An indium-for-tin substitution in SnZrBa2O6 [P4/mmm, no. 123] (1 in 4) was studied in GGA-PBE (remark: doubtful), where its net magnetic moment of the simulation cell (spin only) equals 0.433 μB and its maximum atom-resolved spin moment equals 0.016 μB. A germanium-for-aluminum substitution in WZ AlAs (5.56% Ge) was studied in r²SCAN (remark: doubtful), where its net magnetic moment of the simulation cell (spin only) equals 0.249 μB and its maximum atom-resolved spin moment equals 0.031 μB. Sn substituting for Ga in GaAl2N3 [P3m1] (1 in 4) was studied in PBEsol0 (remark: doubtful), where its net magnetic moment of the simulation cell (spin only) equals 0.002 μB and its maximum atom-resolved spin moment equals 0.000 μB. A neutral aluminum-on-arsenic antisite defect (site 2 of 2) in ordered AlP0.4As0.6 [Imm2, no. 44] (30-atom cell) was studied in r²SCAN (remark: doubtful: the moment doesn't fit the electron count, so bands are partly filled on this k-mesh), where its net magnetic moment of the simulation cell (spin only) equals 1.667 μB and its maximum atom-resolved spin moment equals 0.168 μB. A neutral vacant gallium site in InAlGaN3 [P3m1, no. 156] (24-atom cell) was studied in optB88-vdW (remark: doubtful: the moment doesn't fit the electron count, so bands are partly filled on this k-mesh), where its net magnetic moment of the simulation cell (spin only) equals 2.693 μB and its maximum atom-resolved spin moment equals 0.440 μB. Within mBJ, an arsenic-for-tellurium substitution in CaTe2 [Pa-3, no. 205] (1 in 16) is found to have a net magnetic moment of the simulation cell (spin only) of 1 μB and a maximum atom-resolved spin moment of 0.325 μB. Within r²SCAN, a neutral vacant barium site in cubic ZrBaO3 [Pm-3m, no. 221] (40-atom cell) (remark: doubtful: the moment doesn't fit the electron count, so bands are partly filled on this k-mesh) is found to have a net magnetic moment of the simulation cell (spin only) of 0.666 μB and a maximum atom-resolved spin moment of 0.033 μB. Within HSE, a neutral selenium-on-tungsten antisite defect in ordered W0.5Mo0.5Se2 [P-6m2, no. 187] (24-atom cell) (remark: doubtful) is found to have a net magnetic moment of the simulation cell (spin only) of 0.500 μB and a maximum atom-resolved spin moment of 0.096 μB. Within PBE+D3(BJ), Bi substituting for Sn in SnSiO4 [Cmmm] (1 in 4) (remark: doubtful) is found to have a net magnetic moment of the simulation cell (spin only) of 0.253 μB and a maximum atom-resolved spin moment of 0.055 μB. Within revPBE, an antimony-for-tellurium substitution (site 2 of 4) in Sn4PbSeTe4 [Fmm2, no. 42] (1 in 12) (remark: doubtful) is found to have a net magnetic moment of the simulation cell (spin only) of 0.413 μB and a maximum atom-resolved spin moment of 0.063 μB. Within GGA-PBEsol, a neutral As vacancy in InGa2P2As [Cm] (36-atom cell) (remark: doubtful) is found to have a net magnetic moment of the simulation cell (spin only) of 0.438 μB and a maximum atom-resolved spin moment of 0.044 μB. A neutral vacant calcium site in TiCaSiO5 [C2/c, no. 15] (32-atom cell) was studied in r²SCAN, where its net magnetic moment of the simulation cell (spin only) equals 2 μB and its maximum atom-resolved spin moment equals 0.506 μB. A tin-for-aluminum substitution (site 2 of 3) in ordered Ga0.5Al1.5O3 [R3, no. 146] (16.7% Sn) was studied in r2SCAN0 (remark: doubtful), where its net magnetic moment of the simulation cell (spin only) equals 0.979 μB. Within GGA-PBE, a neutral vacant germanium site in ordered Cd0.5Zn0.5Sn0.5Ge0.5O3 [R3, no. 146] (40-atom cell) is found to have a net magnetic moment of the simulation cell (spin only) of 4 μB and a maximum atom-resolved spin moment of 0.476 μB. A nitrogen-for-oxygen substitution in siderite (FeCO3) [R-3c, no. 167] (16.7% N) was studied in GGA-PBEsol, where its net magnetic moment of the simulation cell (spin only) equals 8.835 μB and its maximum atom-resolved spin moment equals 3.466 μB. A neutral Zr vacancy in HfZrSe4 [P-3m1] (24-atom cell) was studied in GGA-PBE (remark: doubtful: the moment doesn't fit the electron count, so bands are partly filled on this k-mesh), where its net magnetic moment of the simulation cell (spin only) equals 0.607 μB and its maximum atom-resolved spin moment equals 0.106 μB. A copper-for-zinc substitution in rock-salt ZnO (1 in 16) was studied in LAK, where its net magnetic moment of the simulation cell (spin only) equals 1 μB and its maximum atom-resolved spin moment equals 0.666 μB. A neutral vacant oxygen site (2-fold site) in AsFe2SbO6 [R3m, no. 160] (30-atom cell) was studied in GGA-PBE (remark: doubtful: the moment doesn't fit the electron count, so bands are partly filled on this k-mesh), where its net magnetic moment of the simulation cell (spin only) equals 0.940 μB and its maximum atom-resolved spin moment equals 3.713 μB. Within GGA-PBE, a neutral vacant manganese site in rhodochrosite (MnCO3) [R-3c, no. 167] (40-atom cell) is found to have a net magnetic moment of the simulation cell (spin only) of 3 μB and a maximum atom-resolved spin moment of 4.397 μB. A neutral vacant hafnium site (site 2 of 2) in ordered Hf0.75Zr0.25O2 [P-42m, no. 111] (24-atom cell) was studied in GGA-PBEsol, where its net magnetic moment of the simulation cell (spin only) equals 4 μB and its maximum atom-resolved spin moment equals 0.605 μB. Within GGA-PBEsol, neutral interstitial oxygen in CoBa2O4 [Pnma, no. 62] (28-atom cell) (remark: not the ground state) is found to have a net magnetic moment of the simulation cell (spin only) of 18 μB and a maximum atom-resolved spin moment of 2.740 μB. A neutral P vacancy (site 2 of 2) in Ag2Ti3TeP6O24 [R3] (36-atom cell) was studied in GGA-PBEsol, where its net magnetic moment of the simulation cell (spin only) equals 1 μB and its maximum atom-resolved spin moment equals 0.325 μB. Within GGA-PBE, a zinc-for-lithium substitution in GdLiOS [P4/nmm, no. 129] (under -0.5% of biaxial strain in the (001) plane (on the ordered crystal's own axes), 25% Zn) (remark: doubtful) is found to have a net magnetic moment of the simulation cell (spin only) of 27.25 μB and a maximum atom-resolved spin moment of 6.665 μB. A phosphorus-for-oxygen substitution (next to 2 Zr) in ordered PbZr0.5Ti0.5O3 [Pmm2, no. 25] (8.33% P) was studied in PW91 (remark: doubtful), where its net magnetic moment of the simulation cell (spin only) equals 0.958 μB.